## PtCu₃Zn₄ (space group Pmma), neutral C interstitial defect, 32-atom supercell, referenced to the pure elements
r2SCAN+SOC results
remark: doubtful: it includes the strain energy of another functional's geometry
defect formation enthalpy ΔHf: 2.98 eV

## HfTa₅Mo₆ (space group Immm)
PET-MAD-S 1.6 (machine-learned potential) results
remark: without LO-TO splitting
ω_max(Γ): 223 cm^-1